When a (10-12) slab of hexagonal Cu9Mg2Sr [No. 194] is calculated with r²SCAN, the surface energy is 1.28 J m⁻².

We ran r²SCAN on a (110) slab of monoclinic Ag2HgSSe3Si [No. 8] and found that its surface energy is 0.27 J m⁻².

When a (100) slab of perovskite LaLuO3 is calculated with r²SCAN+rVV10, the surface energy is 1.38 J m⁻².

When a (010) slab of monoclinic N6S5 [No. 15] is calculated with r²SCAN+rVV10, the surface energy is 0.17 J m⁻².

When a (10-11) slab of hexagonal GeN3Sc4 [No. 194] is calculated with r²SCAN, the surface energy is 1.68 J m⁻².

We ran r²SCAN on a (110) slab of orthorhombic La3LuSe6 [No. 58] (remark: may be polar) and found that its surface energy is 0.76 J m⁻².

We ran r²SCAN on a (211) slab of L10 CoPd and found that its surface energy is 1.85 J m⁻².

When the (021) surface of TiGe2 [Cmcm] is calculated with r²SCAN, the surface energy is 1.06 J m⁻².

When a (102) slab of tetragonal MgNi2Si2 [No. 139] (ISPIN = 1) is calculated with r²SCAN, the surface energy is 1.37 J m⁻².

When a (100) slab of tetragonal O4SnTi [No. 109] is calculated with r²SCAN+U+rVV10, the surface energy is 1.11 J m⁻².

We ran r²SCAN on a (0001) slab of hexagonal MnSn [No. 191] and found that its surface energy is 0.85 J m⁻².

When a (100) slab of orthorhombic BiLiO4Si [No. 33] is calculated with r²SCAN, the surface energy is 0.62 J m⁻².